{"formula": "the aqueous cleavage of the Si-O bond of Si(OH)3-OSiH3 (a cluster model of SiO2) by HF", "case": "3 further explicit waters, etchant at 1 mol/L, associative path", "xc": "LC-ωPBE-D3(BJ)/SMD//B3LYP-D4", "remark": "this method missed its lab check; the change with temperature is unreliable", "log10 of the Eyring rate per bond in s⁻¹ (80 °C, 1 mol/L of etchant)": 2.5}
{"formula": "W substituting for Si at the (114)[1-10] symmetric tilt grain boundary in C11b WSi2", "case": "one antisite atom per 0.82 nm²", "xc": "r²SCAN", "remark": "not checked against measurements", "segregation energy from a substitutional site in bulk WSi2 (negative if bound) (most stable site) [eV]": -3.24}
{"formula": "a-InGaZnO4 model prepared by cooling at 3 K/ps", "case": "O atom (bonded to 1 In, 1 Ga and 1 Zn at 1.86 to 2.09 Å), non-defective cell, melt-quench realization 1", "xc": "r²SCAN", "remark": "such values missed their lab check; a learned potential made the glass", "quadrupole coupling C_Q of ¹⁷O [MHz]": 4.95, "field-gradient asymmetry η": 0.40}
{"formula": "Ru(0001) surface with a 1/4 ML p(2×2) oxygen adlayer in hcp hollow sites", "case": "surface Ru atom (bonded to H and 9 Ru; 1.2 Å below the adsorbate-free surface's top heavy atom) beside intact adsorbed C2H6, 0.99 nm⁻² coverage", "xc": "r2SCAN on r2SCAN+rVV10 geometries", "Bader charge of Ru (ground state) [e]": 0.03, "Bader charge of Ru (with the core hole, counting its charge) [e]": -0.25}
{"formula": "gaseous Rh(allyl)(CO)2", "case": "name: (allyl)dicarbonylrhodium", "xc": "ωB97X-D3(BJ)", "Hirshfeld charge on the Rh atom [e]": 0.16, "Hirshfeld charge on the allyl ligand [e]": -0.06, "Hirshfeld charge on each carbonyl ligand [e]": -0.05}
{"formula": "removal of one oxygen atom from an isolated MoO2(NH2)2 molecule to leave MoO(NH2)2", "xc": "B2GP-PLYP-D3(BJ)//ωB97X-D3(BJ)", "remark": "not checked against measurements; a ground state's spin is unsure", "bond dissociation energy at 0 K [eV]": 6.94}
{"formula": "BH3 adsorbed on hydroxylated monoclinic ZrO2(-111), with 4.5 bridging OH per nm²", "case": "coverage 0.75 per nm², intact", "xc": "r2SCAN+rVV10", "remark": "not checked against measurements; a bond of the surface opens", "adsorption energy (against half a free B2H6 molecule) [eV]": -1.15}
{"formula": "SiCl2 adsorbed on H-terminated Si(100)-(2×1) with one H per dimer atom", "case": "coverage 0.85 per nm², reacted: its Si on 2 Si, inserted into a surface bond, and in the surface 1 Si-Si bond opened", "xc": "r2SCAN+rVV10", "remark": "not checked against measurements; other products may be lower", "reactive adsorption energy from the gas (negative if exothermic) [eV]": -0.97}
{"formula": "amorphous HfO2 with 6.7 OH/nm²", "case": "reaction [C6H5N]H* + HfCp2Me2 → [C6H5N]Hf(C5H5)2Me* + CH4 (HfCp2Me2 = bis(cyclopentadienyl)dimethylhafnium) at a full inhibitor layer of aniline (bound by aniline + OH* → C6H6N* + H2O; 4.2 per nm²), less one molecule per cell,, slab cell with a surface area of 1.19 nm²", "xc": "HSE06-D3(BJ)//r2SCAN+rVV10", "remark": "not checked against measurements; one patch of a glass that a learned potential made", "transition-state energy (relative to the separated reactants) [eV]": 1.00, "activation barrier (from the adsorbed state) [eV]": 1.85, "reaction energy (from the separated reactants to the adsorbed products) [eV]": 0.06, "reaction energy (from the separated reactants to the separated products) [eV]": -0.71}
{"formula": "gaseous Rh(NMe2)3⁺", "case": "cation of: tris(dimethylamido)rhodium", "xc": "ωB97M-V//ωB97X-D3(BJ)", "remark": "a structure keeps a stray imaginary mode", "ground-state spin multiplicity": 2}
{"formula": "amorphous SiO2 with 4.1 OH per nm²", "case": "reaction [CHO2]* + Hf(NMe2)4 → NMe2* + [CHO2]Hf(NMe2)3 (Hf(NMe2)4 = tetrakis(dimethylamido)hafnium) at a full inhibitor layer of HCOOH (bound by HCOOH + OH* → CHO2* + H2O; 4.1 per nm²), 1.45 nm² cell", "xc": "r2SCAN+rVV10", "remark": "not checked against measurements; an unconfirmed saddle; one patch of a glass that a learned potential made; the slab has a lower form", "transition-state energy (relative to the separated reactants) [eV]": 0.14, "activation barrier (from the adsorbed state) [eV]": 1.06}
{"formula": "gaseous AsH", "case": "name: arsenic monohydride", "xc": "r2SCAN-D4//ωB97X-D3(BJ)", "adiabatic ionization energy [eV]": 9.79}
{"formula": "oxygen vacancy near the a-Al2O3/a-In3GaZn2O8 interface", "case": "site in the amorphous In3GaZn2O8 film, 0.6 Å off interface 2, bonds to 1 aluminum, 1 gallium and 1 indium", "xc": "TASK", "remark": "one site in one model; the glass itself may hold the carrier; not converged with the cell's size; a lower structure may be missing; the same calculation in HSE06 missed its lab check", "transition level above valence band of amorphous In3GaZn2O8 (+2/0) [eV]": 1.78}
{"formula": "RhBr3", "sg": "C2/m", "xc": "optB88-vdW//rev-vdW-DF2", "remark": "not checked against measurements; has imaginary modes", "harmonic free energy of formation at 200 °C (from solid Rh and Br2 gas at 1 bar) [eV/atom]": -0.412, "harmonic free energy of formation at 300 °C (from solid Rh and Br2 gas at 1 bar) [eV/atom]": -0.350, "harmonic free energy of formation at 400 °C (from solid Rh and Br2 gas at 1 bar) [eV/atom]": -0.289}
{"formula": "amorphous MoO3 with 4.1 OH per nm² (a model of molybdenum's native oxide)", "case": "reaction O-[C3H9Si]* + MoO2Cl2 → O-MoOCl2(O[C3H9Si])* at a full inhibitor layer of (dimethylamino)trimethylsilane (bound by SiMe3(NMe2) + H* → SiC3H9* + C2H7N; 2.7 per nm²), less one molecule per cell,, 1.46 nm² cell", "xc": "rev-vdW-DF2//r2SCAN+rVV10", "remark": "not checked against measurements; one patch of a glass that a learned potential made", "reaction energy (from the separated reactants to the adsorbed products) [eV]": 0.06}
{"formula": "elementary step MoCl4* + * → MoCl3* + Cl* on Mo(321)", "xc": "harmonic transition-state theory on r2SCAN+rVV10//rev-vdW-DF2", "remark": "the same calculation in rev-vdW-DF2 missed its lab check on barriers; it probably has a faster way to split; a reactant or product has no intact minimum; further bonds break past the saddle", "log10 of the forward rate constant in s⁻¹ (200 °C)": 11.9, "log10 of the forward rate constant in s⁻¹ (300 °C)": 12.0, "log10 of the forward rate constant in s⁻¹ (400 °C)": 12.0, "log10 of the reaction probability per collision from the gas (300 °C)": 0.0}